Calculated properties

We ran a search for surface states (r2SCAN) on ordered GeSe0.75S0.25 (Pmn21, no. 31) (remark: may differ on a face or cut of like energy; the crystal distorts in a learned potential) and found that its calculated reach of empty surface states into the gap is 0.00 eV, its calculated reach of filled surface states into the gap is 0.00 eV and its calculated part of the gap that surface states fill is 0.00 eV.
When Bi2Ge2O7 (C2/m, no. 12) is calculated with a search for surface states (r2SCAN) (remark: may differ on a face or cut of like energy), the calculated reach of empty surface states into the gap is 0.00 eV, the calculated reach of filled surface states into the gap is 0.00 eV and the calculated part of the gap that surface states fill is 0.00 eV.
When CaPbS2 (Cmmm, no. 65) is calculated with a search for surface states (r2SCAN+rVV10) (remark: may differ on a face or cut of like energy), the calculated reach of empty surface states into the gap is 0.04 eV, the calculated reach of filled surface states into the gap is 0.00 eV and the calculated part of the gap that surface states fill is 0.04 eV.
When TmAgSe2 (P-421m, no. 113) is calculated with a search for surface states (r2SCAN) (remark: may differ on a face or cut of like energy; 4f levels left out), the calculated reach of empty surface states into the gap is 0.00 eV, the calculated reach of filled surface states into the gap is 0.00 eV and the calculated part of the gap that surface states fill is 0.00 eV.
When β-Ga2Se3 (Cc) is calculated with a search for surface states (r2SCAN), the calculated reach of empty surface states into the gap is 0.00 eV, the calculated reach of filled surface states into the gap is 0.00 eV and the calculated part of the gap that surface states fill is 0.00 eV.
When ordered Ga0.5Al1.5O3 (R-3, no. 148) is calculated with a search for surface states (r2SCAN), the calculated reach of empty surface states into the gap is 1.28 eV, the calculated reach of filled surface states into the gap is 0.16 eV and the calculated part of the gap that surface states fill is 1.44 eV.
We ran a search for surface states (r2SCAN+rVV10) on Cd2ZnTe3 (Cc, no. 9) (remark: may differ on a face or cut of like energy) and found that its calculated reach of empty surface states into the gap is 0.00 eV, its calculated reach of filled surface states into the gap is 0.00 eV and its calculated part of the gap that surface states fill is 0.00 eV.
When RaH2 (Fm-3m, no. 225) is calculated with a search for surface states (r2SCAN), the calculated reach of empty surface states into the gap is 0.00 eV, the calculated reach of filled surface states into the gap is 0.05 eV and the calculated part of the gap that surface states fill is 0.05 eV.
When Mg3Be8Al6Ge2N16 (C2/m, no. 12) is calculated with a search for surface states (r2SCAN), the calculated reach of empty surface states into the gap is 0.04 eV, the calculated reach of filled surface states into the gap is 0.00 eV and the calculated part of the gap that surface states fill is 0.04 eV.
When BaGa2Te4 (I422, no. 97) is calculated with a search for surface states (r2SCAN), the calculated reach of empty surface states into the gap is 0.00 eV, the calculated reach of filled surface states into the gap is 0.00 eV and the calculated part of the gap that surface states fill is 0.00 eV.
We ran a search for surface states (r2SCAN) on Cu2BeSiSe2S2 (P1, no. 1) (remark: may differ on a face or cut of like energy; a learned potential puts a cut that couldn't be used 0.09 J/m² lower) and found that its calculated reach of empty surface states into the gap is 1.51 eV, its calculated reach of filled surface states into the gap is 0.32 eV and its calculated part of the gap that surface states fill is 1.83 eV.
When Mg7Zn3O10 (Cmmm) is calculated with a search for surface states (r2SCAN) (remark: may differ on a face or cut of like energy), the calculated reach of empty surface states into the gap is 0.53 eV, the calculated reach of filled surface states into the gap is 0.19 eV and the calculated part of the gap that surface states fill is 0.71 eV.
We ran a search for surface states (r2SCAN) on rock-salt CaO (Fm-3m) and found that its calculated reach of empty surface states into the gap is 0.57 eV, its calculated reach of filled surface states into the gap is 0.13 eV and its calculated part of the gap that surface states fill is 0.70 eV.
We ran a search for surface states (r2SCAN+rVV10) on Mg3In2AlP3Se2S (Pmn21, no. 31) (remark: may differ on a face or cut of like energy) and found that its calculated reach of empty surface states into the gap is 0.00 eV, its calculated reach of filled surface states into the gap is 0.01 eV and its calculated part of the gap that surface states fill is 0.01 eV.
When BaWO4 (P21/c, no. 14) is calculated with a search for surface states (r2SCAN), the calculated reach of empty surface states into the gap is 0.08 eV, the calculated reach of filled surface states into the gap is 0.00 eV and the calculated part of the gap that surface states fill is 0.08 eV.
We ran a search for surface states (r2SCAN+rVV10) on CdBeTe2 (Pca21, no. 29) (remark: may differ on a face or cut of like energy) and found that its calculated reach of empty surface states into the gap is 0.00 eV, its calculated reach of filled surface states into the gap is 0.00 eV and its calculated part of the gap that surface states fill is 0.00 eV.
We ran a search for surface states (r2SCAN) on Zn2SiO4-III (Pnma) (remark: may differ on a face or cut of like energy) and found that its calculated reach of empty surface states into the gap is 0.00 eV, its calculated reach of filled surface states into the gap is 0.38 eV and its calculated part of the gap that surface states fill is 0.38 eV.
We ran a search for surface states (r2SCAN) on ordered CuAlTe1.5Se0.5 (P2221, no. 17) (remark: may differ on a face or cut of like energy) and found that its calculated reach of empty surface states into the gap is 0.27 eV, its calculated reach of filled surface states into the gap is 0.00 eV and its calculated part of the gap that surface states fill is 0.27 eV.
When ordered In0.5Ga0.5AlTe3 (P1, no. 1) is calculated with a search for surface states (r2SCAN), the calculated reach of empty surface states into the gap is 0.13 eV, the calculated reach of filled surface states into the gap is 0.01 eV and the calculated part of the gap that surface states fill is 0.14 eV.
We ran a search for surface states (r2SCAN+rVV10) on MgBe4Se2S3 (P3m1) and found that its calculated reach of empty surface states into the gap is 0.30 eV, its calculated reach of filled surface states into the gap is 0.00 eV and its calculated part of the gap that surface states fill is 0.30 eV.
We ran a search for surface states (r2SCAN) on cubic diamond (C) (remark: may differ on a face or cut of like energy) and found that its calculated reach of empty surface states into the gap is 2.22 eV, its calculated reach of filled surface states into the gap is 0.19 eV and its calculated part of the gap that surface states fill is 2.41 eV.
We ran a search for surface states (r2SCAN+rVV10) on Ag2MgSn2Cl8 (C2/m) (remark: may differ on a face or cut of like energy) and found that its calculated reach of empty surface states into the gap is 0.00 eV, its calculated reach of filled surface states into the gap is 0.08 eV and its calculated part of the gap that surface states fill is 0.08 eV.
We ran a search for surface states (r2SCAN+rVV10) on Cu2HgSiTe3Se (Cm, no. 8) (remark: may differ on a face or cut of like energy; a learned potential puts a cut that couldn't be used 0.07 J/m² lower; a narrow gap among heavy atoms, without spin-orbit coupling) and found that its calculated reach of empty surface states into the gap is 0.00 eV, its calculated reach of filled surface states into the gap is 0.00 eV and its calculated part of the gap that surface states fill is 0.00 eV.
We ran a search for surface states (r2SCAN+rVV10) on ordered ZnBe2Se0.5S2.5 (P1, no. 1) (remark: may differ on a face or cut of like energy) and found that its calculated reach of empty surface states into the gap is 0.12 eV, its calculated reach of filled surface states into the gap is 0.00 eV and its calculated part of the gap that surface states fill is 0.12 eV.